Computed values

| compound | symmetry | case | functional | remark | result |
|---|---|---|---|---|---|
| CHCCH* on Mo(111) | - | - | RPBE//rev-vdW-DF2 | the same calculation in rev-vdW-DF2 missed its lab check | formation energy relative to CH₄(g) and H₂(g) 3.41 eV |
| monoclinic HfO2 | P21/c | interstitial N, net spin 0 μB at charge -1 and 1 μB at charge -2 | DFT (r2SCAN) | one charge is never the lowest (negative U); one vibration describes it poorly; the host also self-traps holes; such values missed their lab check | emission bandwidth at 0 K for hole capture by a center of charge -2 0.51 eV |
| a-TiO₂ with a surface OH coverage of 4.1 per nm² | - | MoCl5 adsorbed on a full inhibitor layer of (dimethylamino)trimethylsilane (bound by SiMe3(NMe2) + H* → SiC3H9* + C2H7N; 3.4 per nm²), 1.46 nm² surface unit cell, gas-phase pressure of 10 Pa | transition-state theory on HSE06-D3(BJ)//r²SCAN+rVV10 | not checked against measurements; one patch of a glass that a learned potential made; with estimated vibrations | lg θ_eq for molecular adsorption at 400 °C, with no reactions considered -8.6 |
| am-InGaZnO₄ | - | O atom (bonded to 1 Ga and 2 Zn; 2.13 Å from the defect) at interstitial H (charge -1; as a hydroxyl; nearest metals Zn at 2.4 Å, Zn at 2.6 Å, In at 2.8 Å, In at 2.8 Å and In at 2.9 Å) | DFT (r2SCAN) | not checked against measurements; a learned potential made the glass; it may ionize in a larger cell; metals trap two of the electrons, and in HSE06 such forms are almost never as stable as charge +1; without the cell's charged background, about 0.2 eV higher per unit of positive charge; with the core hole its sign may differ | ΔE_B(O 1s, initial state) with respect to the pristine-film O average -0.22 eV; O 1s binding energy shift without final-state effects, relative to the same atom in the absence of the defect 0.36 eV |
| gas-phase dissociative ionization e⁻ + MoCp2Br → MoCp2⁺ + Br + 2 e⁻ | - | - | r²SCAN-D4//ωB97X-D3(BJ) | not checked against measurements | thermochemical onset at 0 K 8.87 eV |
| substrate-free HfO₂ film 6 cation layers thick, cut parallel to the (-111) plane of the monoclinic P21/c crystal | - | bare slab, 1 Mg_Hf + 1 V_O per 44 Å² cell, Mg in the 2nd cation layer | one-shot HSE06 on r²SCAN+rVV10 orbitals and geometries | not checked against measurements | solution energy (taking up rock-salt MgO and giving off monoclinic HfO2) 1.67 eV per Mg |
| a free-standing (-101) film of 8 cation layers cut from monoclinic (P21/c) ZrO2 | - | with 5 H2O taken up on each face per 35 Å² cell | r²SCAN+rVV10 | not checked against measurements | average bond length of 3-fold coordinated surface O 2.11 Å; average Bader charge of 3-fold coordinated surface O -1.31 e; average M–OH bond length for surface OH coordinated to 1 cation 2.15 Å; mean Bader charge q_B of surface OH ligands bound to 1 metal centre -0.71 e; avg. M–OH bond length (surface OH, bound to 2 cations) 2.27 Å; mean Bader charge q_B of surface OH species shared by 2 metal centres -0.72 e |
| the aqueous oxidation of the Si-C bond of Si(OSiH3)3-CH3 (a cluster model of a low-k organosilicate) by H2O2 with F⁻ | - | 3 further explicit waters, etchant at 1 mol/L, its parts already together, multistep oxidation | PBE0-D3(BJ)/SMD//B3LYP-D4 | this method missed its lab check | Gibbs free energy barrier at 25 °C (largest rise from the reactants or any preceding minimum) 141.8 kJ mol⁻¹; log10 of the pseudo-first-order Eyring rate constant per bond in s⁻¹ at 25 °C and 1 mol/L preassociated etchant -12.0 |
| alpha-quartz SiO₂ | P3₂21 | defect pair of a vacancy on the O sublattice and As substituting for Si, total spin moment of 0 μB in the +1 charge state and 1 μB in the 0 charge state, with a metastable structure in the +1 charge state | hybrid DFT (HSE06) | - | mass-weighted displacement ΔQ between charge states +1 and 0 6.45 amu^½ Å; largest single-atom relaxation between charge states +1 and 0 0.55 Å |
| gaseous CuCl(C2H4) | - | name: chloro(ethylene)copper | ωB97M-V without VV10//ωB97X-D3(BJ) | not checked against measurements | isotropic static electronic polarizability 9.44 Å3 |
| Ti(CH2)(CH3)Cp2 adsorbed on N/Ti-terminated TiN(100) | - | - | rev-vdW-DF2 | this method missed its lab check | energy of formation from Ti(s), CH₄(g) and H₂(g) 11.30 eV |
| NiSi2P3 | Imm2 | r2SCAN structure, axes a < c < b | PBEsol + Boltzmann transport with a constant mean free path | the same calculation in r2SCAN missed its lab check; so anisotropic that a polycrystal's value can lie far from the mean | apparent Hall density at T = 295 K based on the magnitude of the average R_H 0.376 ×10²² cm⁻³; Hall mobility per nm of mean free path at 295 K 5.04 cm²/(V s) |
| the gas-phase protolysis RuCp2 + HCOOH → Ru(HCOO)Cp + CpH | - | - | r²SCAN-D4//ωB97X-D3(BJ) | the same calculation in ωB97M-V missed its lab check on activation energies; the saddle lies below the separated products | activation enthalpy ΔH‡ at 298 K for the singlet pathway from isolated reactants 164.3 kJ mol⁻¹ |
| gaseous Pd(acac)2 | - | name: bis(acetylacetonato)palladium | r²SCAN-D4//ωB97X-D3(BJ) | not checked against measurements | vertical ionization energy 7.33 eV; first adiabatic ionization energy 7.40 eV; electron affinity (adiabatic) 0.78 eV; anion VDE 1.86 eV |
| TiO₂ in the α-PbO₂ structure with 2 Ti replaced by La and 1 oxygen vacancy in a cell of 8 formula units | - | most stable configuration found, fully relaxed cell, P1 symmetry | HSE06 on r²SCAN+rVV10 geometries | not checked against measurements; the α-PbO2-type cell is probably only metastable; the α-PbO2-type cell is partly reconstructed; the α-PbO2-type cell's phonons weren't tested | calculated E_g 4.46 eV |
| gaseous Ru(SiH3)(acac)(CO)2 | - | acac: acetylacetonate | ωB97X-D3(BJ) | - | dipole moment μ 3.97 D |
| copper at the coincidence-lattice interface of rhodium (111) with the titanium-terminated (111) face of TiN | - | solute at the most compressed of the Rh sites, 1.00 nm² of interface per solute, matching 16:13 surface unit cells, rotated 13.9°, TiN at -0.4% and -0.4% strain | DFT (r2SCAN) | not checked against measurements; an idealized interface, with no sites tried inside the TiN | solute binding energy relative to a substitutional site in bulk Rh, negative if bound -0.19 eV |
| gaseous Bi(NMe2)2 | - | name: bis(dimethylamido)bismuth | binary-encounter-Bethe (BEB) theory on Hartree-Fock orbitals with an ωB97M-V threshold | not checked against measurements | Maxwellian electron-impact ionization rate coefficient at T_e = 2 eV 1.3e-15 m³/s; Maxwellian electron-impact ionization rate coefficient at T_e = 3 eV 7e-15 m³/s; Maxwellian electron-impact ionization rate coefficient at T_e = 5 eV 3.5e-14 m³/s; Maxwellian electron-impact ionization rate coefficient at T_e = 10 eV 1.5e-13 m³/s |
| β-Ga₂O₃ | - | N substituting for O, defect charge +2, O site with CN = 3, C1 point symmetry | HSE06 at r²SCAN's lattice | - | N–O bond length at the defect 1.344 Å |
| 4H-SiC | P63mc | vanadium (V, which isn't a vacancy) on Si's site next to interstitial H, 4H polytype, charge +1, C1 but nearly Cs symmetry, atom: the defect's H, with 1 C and 1 V as neighbours | DFT (r2SCAN) | - | highest local vibrational mode (LVM) frequency with only this atom allowed to move 2978 cm⁻¹; second-highest vibrational wavenumber from the single-atom partial Hessian (all other atoms frozen) 803 cm⁻¹; Einstein wavenumber along the softest principal axis (all other atoms fixed) 575 cm⁻¹ |
| an isolated pair of neutral In and Ir atoms | - | lowest electronic state found, relative to the separate atoms | scalar-relativistic ωB97M-V | not checked against measurements | pair potential V(r) at r = 0.9 Å 463.1 eV; pair potential V(r) at r = 1 Å 292.2 eV |
| [MoCl₃(H₂O)₃] in aqueous solution | - | octahedral, spin multiplicity 4 | ωB97M-V/SMD//B3LYP-D4 with 12 explicit outer waters | - | net intrinsic atomic orbital charge of the outer-sphere water molecules 0.29 e |
| clean Rh(111) | - | F atom (bonded to C; F-C 1.35 Å; one of 4 alike) of intact adsorbed hexafluorobutadiene, surface coverage 1.01 nm⁻² | r²SCAN ΔSCF on r²SCAN+rVV10 geometries | not checked against measurements | F 1s binding energy shift relative to F bonded to C in gas-phase C₄F₆ (1.31 Å from its heavy neighbor), with the adsorbate-free surface's work function added -4.28 eV; initial-state part of the F 1s shift (relative to F bonded to C in gaseous C4F6, 1.31 Å from its heavy neighbour, after adding the adsorbate-free surface's work function) -1.50 eV; final-state (screening) part of the F 1s shift (relative to F bonded to C in gaseous C4F6, 1.31 Å from its heavy neighbour, after adding the adsorbate-free surface's work function) -2.78 eV |
| a-Si₃N₄ with 4.3 NH₂/nm² and 4.3 NH/nm² | - | reaction N-H* + Mo(NMe2)4 → N-Mo(NMe2)3* + HNMe2 (Mo(NMe2)4 = tetrakis(dimethylamido)molybdenum) at a full inhibitor layer of acetylacetone (enol) (bound by Hacac + NH2* → C5H7O2* + NH3; 3.4 per nm²), less one molecule per cell,, supercell area of 1.16 nm² | r²SCAN+rVV10 | one patch of a glass that a learned potential made; the slab has a lower form | q_Bader of the reacting Mo atom at the transition state 1.93 e |